First-principles data

Compound; Case; Theory; Remark; Result
amorphous Ga-Zn-O with Ga:Zn = 1:1; "Zn atom (bonded to 4 O and 1 H; to 5 O without the defect; 1.78 Å from the defect) at an O vacancy holding one H (charge +1; as H on metal; the missing O was bonded to 1 Ga and 3 Zn; nearest metals Zn at 1.7 Å, Zn at 2.0 Å, Ga at 2.1 Å, Zn at 2.9 Å and Ga at 3.4 Å)"; r2SCAN meta-GGA; "such values missed their lab check; a learned potential made the glass"; "⁶⁷Zn quadrupolar coupling constant C_Q -16.8 MHz; ηQ 0.52"
a-In–Ga–Zn–O with cation ratio In:Ga:Zn = 2:1:3; "Zn atom (bonded to 4 O; to 3 O without the defect; 3.27 Å from the defect) at interstitial H (charge -1; as a hydroxyl; nearest metals Zn at 2.2 Å, In at 2.4 Å, In at 2.6 Å, Zn at 2.7 Å and Zn at 2.8 Å)"; LAK on r2SCAN geometries; "such values missed their lab check; a learned potential made the glass; it may ionize in a larger cell; metals trap two of the electrons, and in HSE06 such forms are almost never as stable as charge +1"; ⁶⁷Zn quadrupolar coupling constant C_Q 30.6 MHz
amorphous In-Zn-O with In:Zn = 1:2; "Zn atom (bonded to 4 O; 3.19 Å from the defect) at an O vacancy with one H 2.5 Å away (charge -1; as H on metal; the missing O was bonded to 1 In and 3 Zn; the metals nearest to the vacant site are In at 1.6 Å, Zn at 1.8 Å, Zn at 1.8 Å, Zn at 2.1 Å and In at 3.4 Å)"; HSE06 on r2SCAN geometries; "such values missed their lab check; a learned potential made the glass; it may ionize in a larger cell; metals trap two of the electrons, and in HSE06 such forms are almost never as stable as charge +1"; ⁶⁷Zn quadrupolar coupling constant C_Q 22.2 MHz
amorphous In-Zn oxide (In:Zn = 1:1); "Zn atom (bonded to 6 O; 3.70 Å from the defect) at an O vacancy holding one H (charge -1; as H on metal; the missing O was bonded to 1 In and 3 Zn; nearest metals Zn at 2.2 Å, Zn at 2.2 Å, Zn at 2.2 Å, In at 2.3 Å and Zn at 2.7 Å)"; LAK on r2SCAN geometries; "such values missed their lab check; a learned potential made the glass; it may ionize in a larger cell; metals trap two of the electrons, and in HSE06 such forms are almost never as stable as charge +1"; ⁶⁷Zn quadrupolar coupling constant C_Q 9.6 MHz
amorphous In-Zn-O with In:Zn = 1:5; Zn atom (bonded to 4 O at 1.90 to 2.16 Å), quenched structure 3, no defects; LAK on r2SCAN geometries; "such values missed their lab check; a learned potential made the glass"; ⁶⁷Zn quadrupolar coupling constant C_Q 26.2 MHz
amorphous In-Zn-O with In:Zn = 1:3; "Zn atom (bonded to 4 O; 2.98 Å from the defect) at an O vacancy (charge 0; the missing O was bonded to 2 In and 2 Zn; nearest metals In at 1.5 Å, In at 2.0 Å, Zn at 2.5 Å, Zn at 2.9 Å and Zn at 3.0 Å)"; r2SCAN meta-GGA; "such values missed their lab check; a learned potential made the glass; includes a lasting rearrangement of the glass"; "⁶⁷Zn quadrupolar coupling constant C_Q 24.5 MHz; ηQ 0.89"
a-In–Ga–Zn–O with cation ratio In:Ga:Zn = 2:1:2; "Zn atom (bonded to 4 O; 2.72 Å from the defect) at an O vacancy holding two H (charge +2; as one H on metal and a hydroxyl; the missing O was bonded to 1 In, 1 Ga and 1 Zn; nearest metals Ga at 1.7 Å, In at 2.3 Å, Zn at 2.4 Å, In at 3.3 Å and Zn at 3.4 Å)"; HSE06 on r2SCAN geometries; "such values missed their lab check; a learned potential made the glass"; ⁶⁷Zn quadrupolar coupling constant C_Q 10.7 MHz
amorphous Ga-Zn-O with Ga:Zn = 1:5; "Zn atom (bonded to 3 O and 1 H; to 4 O without the defect; 1.88 Å from the defect) at an O vacancy holding two H (charge 0; as two H on metals; the missing O was bonded to 1 Ga and 3 Zn; nearest metals Zn at 1.6 Å, Ga at 2.0 Å, Zn at 2.2 Å, Zn at 2.3 Å and Ga at 3.3 Å)"; r2SCAN meta-GGA; "such values missed their lab check; a learned potential made the glass"; "⁶⁷Zn quadrupolar coupling constant C_Q 26.6 MHz; ηQ 0.59"
amorphous Ga-Zn oxide (Ga:Zn = 2:1); "Zn atom (bonded to 4 O and 1 H; to 4 O without the defect; 2.10 Å from the defect) at interstitial H (charge -1; as H on metal; nearest metals Ga at 1.6 Å, Zn at 2.1 Å, Zn at 2.8 Å, Ga at 2.9 Å and Zn at 3.5 Å)"; r2SCAN meta-GGA; "such values missed their lab check; a learned potential made the glass; usually not the lowest form at this charge; includes a lasting rearrangement of the glass"; "⁶⁷Zn quadrupolar coupling constant C_Q 38.7 MHz; ηQ 0.46"
amorphous In-Zn-O with In:Zn = 2:1; "Zn atom (bonded to 5 O; 3.45 Å from the defect) at interstitial H (charge -1; as a hydroxyl; nearest metals In at 2.4 Å, In at 2.5 Å, In at 2.6 Å, Zn at 2.6 Å and In at 2.9 Å)"; HSE06 on r2SCAN geometries; "such values missed their lab check; a learned potential made the glass; the structure isn't a minimum in HSE06; it may ionize in a larger cell; metals trap two of the electrons, and in HSE06 such forms are almost never as stable as charge +1; includes a lasting rearrangement of the glass; the sign means little, as η is near 1"; ⁶⁷Zn quadrupolar coupling constant C_Q -9.7 MHz
amorphous In-Ga-Zn oxide (In:Ga:Zn = 1:1:4); "Zn atom (bonded to 4 O; 3.96 Å from the defect) at an O vacancy (charge +2; the missing O was bonded to 1 In and 3 Zn; nearest metals Zn at 1.8 Å, Zn at 2.0 Å, Zn at 2.2 Å, In at 2.4 Å and Ga at 3.5 Å)"; r2SCAN meta-GGA; "such values missed their lab check; a learned potential made the glass"; "⁶⁷Zn quadrupolar coupling constant C_Q -17.7 MHz; ηQ 0.77"
a-In–Ga–Zn–O with cation ratio In:Ga:Zn = 5:1:6; "Zn atom (bonded to 4 O; 2.62 Å from the defect) at interstitial H (charge -1; as a hydroxyl; nearest metals Ga at 2.4 Å, In at 2.5 Å, Ga at 2.5 Å, Zn at 2.6 Å and Zn at 2.6 Å)"; HSE06 on r2SCAN geometries; "such values missed their lab check; a learned potential made the glass; it may ionize in a larger cell; metals trap two of the electrons, and in HSE06 such forms are almost never as stable as charge +1; includes a lasting rearrangement of the glass"; ⁶⁷Zn quadrupolar coupling constant C_Q -5.6 MHz
amorphous In-Zn-O with In:Zn = 5:1; Zn atom (bonded to 5 O at 1.94 to 2.25 Å), quenched structure 5, no defects; LAK on r2SCAN geometries; "such values missed their lab check; a learned potential made the glass"; ⁶⁷Zn quadrupolar coupling constant C_Q -21.3 MHz
amorphous InGaZnO4; "Zn atom (neighbours O at 1.96, 2.03, 2.05 and 2.25 Å; H at 1.77 Å; nearest metal In at 2.95 Å; 1.77 Å from the defect) at an O vacancy holding one H (charge -1; as H on metal; the missing O was bonded to 2 In, 1 Ga and 1 Zn; nearest metals In at 1.8 Å, Zn at 1.9 Å, Ga at 2.3 Å, In at 2.6 Å and Zn at 3.0 Å)"; HSE06 on r2SCAN geometries; "such values missed their lab check; a learned potential made the glass; it may ionize in a larger cell; metals trap two of the electrons, and in HSE06 such forms are almost never as stable as charge +1"; "⁶⁷Zn quadrupolar coupling constant C_Q -12.0 MHz; ηQ 0.56"
a-In–Ga–Zn–O with cation ratio In:Ga:Zn = 5:1:3; "Zn atom (bonded to 4 O; 3.84 Å from the defect) at an O vacancy holding two H (charge +2; as one H on metal and a hydroxyl; the missing O was bonded to 2 In, 1 Ga and 1 Zn; nearest metals In at 2.2 Å, Zn at 2.2 Å, In at 2.3 Å, Ga at 2.3 Å and In at 3.4 Å)"; r2SCAN meta-GGA; "such values missed their lab check; a learned potential made the glass"; "⁶⁷Zn quadrupolar coupling constant C_Q -21.2 MHz; ηQ 0.84"
amorphous Ga-Zn-O with Ga:Zn = 1:2; "Zn atom (bonded to 4 O; 3.71 Å from the defect) at an O vacancy holding two H (charge 0; as two H on metals; the missing O was bonded to 4 Zn; nearest metals Zn at 1.6 Å, Zn at 1.8 Å, Zn at 2.3 Å, Zn at 2.6 Å and Zn at 3.4 Å)"; HSE06 on r2SCAN geometries; "such values missed their lab check; a learned potential made the glass"; ⁶⁷Zn quadrupolar coupling constant C_Q 16.3 MHz
a-In–Ga–Zn–O with cation ratio In:Ga:Zn = 1:3:6; "Zn atom (bonded to 4 O; 2.65 Å from the defect) at interstitial H (charge -1; as a hydroxyl; nearest metals Zn at 2.6 Å, Zn at 2.6 Å, Zn at 2.6 Å, Ga at 2.7 Å and Zn at 2.7 Å)"; HSE06 on r2SCAN geometries; "such values missed their lab check; a learned potential made the glass; metals trap two of the electrons, and in HSE06 such forms are almost never as stable as charge +1; includes a lasting rearrangement of the glass; the sign means little, as η is near 1"; ⁶⁷Zn quadrupolar coupling constant C_Q 22.3 MHz
a-In–Ga–Zn–O with cation ratio In:Ga:Zn = 1:1:2; "Zn atom (bonded to 3 O; to 4 O without the defect; 2.57 Å from the defect) at an O vacancy with one H 4.3 Å away (charge -1; as H on metal; the missing O was bonded to 2 In and 2 Zn; the metals nearest to the vacant site are In at 1.7 Å, Zn at 1.9 Å, Zn at 2.0 Å, Zn at 2.6 Å and Zn at 3.3 Å)"; r2SCAN meta-GGA; "such values missed their lab check; a learned potential made the glass; it may ionize in a larger cell; metals trap two of the electrons, and in HSE06 such forms are almost never as stable as charge +1; includes a lasting rearrangement of the glass"; "⁶⁷Zn quadrupolar coupling constant C_Q 56.0 MHz; ηQ 0.16"